Simulation summary

harmonic transition-state theory on RPBE//rev-vdW-DF2 gives the decomposition of surface-bound RuOF4 to surface-bound RuF4 and O on Ru(0001) with 11.8 coadsorbed Si atoms per nm² (1.02 nm² cell) (remark: the layer has a lower arrangement that the search missed; the surface itself rearranges; no saddle was found on the path; may be too fast, as any rise to the separated fragments isn't counted; further bonds break past the saddle) a log10 of the reactive sticking coefficient at 300 °C of 0.0.
harmonic transition-state theory on optB88-vdW//rev-vdW-DF2 predicts that the reaction Rh(CH2CHCHCH2)(Cp)* → Rh(CH2CHCCH2)(Cp)* + H* on Rh(111) precovered with 5.7 NH per nm² (1.57 nm² cell) (remark: the same calculation in rev-vdW-DF2 missed its lab check on clean surfaces' barriers; may be too fast, as any rise to the separated fragments isn't counted) has a log10 of the reactive sticking probability at 300 °C, assuming no blocking by the layer of -7.3.
harmonic transition-state theory on r²SCAN+rVV10//rev-vdW-DF2 predicts that the reaction (CH3)2NNH2* → N(CH3)2* + NH2* on Mo(110) precovered with 4.5 N(CH3)2 per nm² (1.12 nm² cell) (remark: the same calculation in rev-vdW-DF2 missed its lab check on clean surfaces' barriers; the layer rearranges into a higher form than its reference, and a lower one may exist; any barrier to entering the layer is left out; only an estimate, as no saddle converged; may be too fast, as any rise to the separated fragments isn't counted) has a log10 of the reactive sticking probability at 300 °C, assuming no blocking by the layer of -4.4.
harmonic transition-state theory on rev-vdW-DF2 gives CH3CH2OH* → CH3CH2O* + H* on Ir(111) precovered with 2.9 PF3/nm² (1.03 nm² cell) (remark: this method missed its lab check on clean surfaces' barriers; any barrier to entering the layer is left out) a log10 of the reactive sticking probability at 300 °C, assuming no blocking by the layer of -1.7.